Computed values

Within a dielectric-dependent hybrid + spin-orbit coupling, the junction between LaScxIn1−xO3 (x = 0.75) and SrZrxHf1−xO3 (x = 0.25) grown on LaSc0.75In0.25O3(001) is found to have a hole barrier from the first layer into the second of 0.576 eV, a calculated first layer's gap of 6.370 eV and a calculated second layer's gap of 6.267 eV.

Within a dielectric-dependent hybrid + spin-orbit coupling, PbHfO3/BaZrO3 on LaInO3(001) is found to have a hole barrier from the first layer into the second of 1.013 eV, a calculated first layer's gap of 3.333 eV and a calculated second layer's gap of 5.265 eV.

Within a dielectric-dependent hybrid + spin-orbit coupling, the junction between β-(AlxIn1−x)2O3 (x = 0.75) and β-(AlxGa1−x)2O3 (x = 0.375) grown on β-Al1.5In0.5O3(−201) (remark: this method failed a lab check: barrier for holes) is found to have a hole barrier from the first layer into the second of 0.008 eV.

Within a dielectric-dependent hybrid + spin-orbit coupling, BaZr0.25Ti0.75O3/KNbO3 on KNbO3(001) is found to have a hole barrier from the first layer into the second of 0.009 eV, a calculated first layer's gap of 3.455 eV and a calculated second layer's gap of 2.889 eV.

Within HSE06 + spin-orbit coupling, In0.0625Al0.9375N/Al0.5Ga0.5N on GaN(0001) (remark: this method failed a lab check: barrier for holes) is found to have a hole barrier from the first layer into the second of -0.207 eV.

the junction between BaxSr1−xTiO3 (x = 0.5) and LaScO3 grown on Sr0.5Ca0.5ZrO3(001) was studied in a dielectric-dependent hybrid + spin-orbit coupling, where its hole barrier from the first layer into the second equals 0.449 eV, its calculated first layer's gap equals 3.122 eV and its calculated second layer's gap equals 6.162 eV.

Within HSE06 + spin-orbit coupling, the junction between In0.1875Al0.0625Ga0.75N and GaN grown on GaN(0001) (remark: this method failed a lab check: barrier for holes) is found to have a hole barrier from the first layer into the second of 0.152 eV.

the junction between In0.125Al0.3125Ga0.5625N and GaN grown on GaN(0001) was studied in HSE06 + spin-orbit coupling (remark: this method failed a lab check: barrier for holes), where its hole barrier from the first layer into the second equals -0.011 eV.